interstitial H near the interface of amorphous Al2O3 on amorphous SiO2 (2.1 Å into the amorphous Al2O3 from interface 1, bonded to 1 O at charge +1, bonded to 2 Al at charge -1) was studied in HSE06 (remark: one site in one model; this method missed its lab check), where its isotropic hyperfine coupling constant A$_{iso}$ of the 1H nucleus with the most spin density, charge state 0 equals 1316.7 MHz. interstitial H near the interface of SiO$_{2}$ with the polar 4H-SiC faces, (0001) and (000-1) (7.0 Å into the 4H-SiC from interface 2, the C face, (000-1), of 4H-SiC against SiO2, bonded to 1 C + 1 Si at charge +1, bonded to 4 Si at charge -1) was studied in HSE06 (remark: one site in one model; this method missed its lab check), where its isotropic hyperfine coupling constant A$_{iso}$ of the 1H nucleus with the most spin density, charge state 0 equals 974.9 MHz. interstitial H near the interface of HfO2/SiO2 on Si(110) (2.3 Å into the amorphous HfO2 from interface 3, the second interface of SiO2 with HfO2, bonded to 1 O at charge +1, bonded to 3 Hf at charge -1) was studied in HSE06 (remark: one site in one model; this method missed its lab check), where its isotropic hyperfine coupling constant A$_{iso}$ of the 1H nucleus with the most spin density, charge state 0 equals 1306.1 MHz. H interstitial near the amorphous HfO$_{2}$/amorphous In$_{3}$GaZn$_{2}$O$_{8}$ interface (on the a-In$_{3}$GaZn$_{2}$O$_{8}$ side, 3.0 Å from interface 1, bonds to O: 1 at charge +1, 2 at charge -1) was studied in HSE06 (remark: one site in one model; this method missed its lab check), where its isotropic hyperfine coupling constant A$_{iso}$ of the 1H nucleus with the most spin density, charge state 0 equals 1351.1 MHz. Within HSE06, the oxygen vacancy complexed with hydrogen in the vicinity of the interface of amorphous Al$_{2}$O$_{3}$ with bixbyite-type In$_{2}$O$_{3}$(001) (5.2 angstroms inside the Al$_{2}$O$_{3}$ (amorphous) from interface 1) (remark: one site in one model; the passivant doesn't stay bonded at the defect; this method missed its lab check) is found to have an isotropic hyperfine coupling constant A$_{iso}$ of the 1H nucleus with the most spin density, charge state +2 of 1195.5 MHz.